| Compound | System | Method | d(Si–Ge) at the TS (bond formed) [Å] | d(H–Si) at the TS (bond formed) [Å] | d(Si–H) at the TS (bond cleaved) [Å] | Lower bound on ν‡ (imaginary mode, absolute value) [cm^-1] |
|---|---|---|---|---|---|---|
| clean Si(001) 2×1 | reaction SiH3Cl(g) → SiH2Cl* + H* (dissociative adsorption; SiH2Cl goes to the Ge atom and H to the Si atom) at the two atoms of one dimer (bare Si and bare Ge), 2.36 nm² cell | r²SCAN+rVV10 | 2.63 | 1.57 | 1.81 | 128 |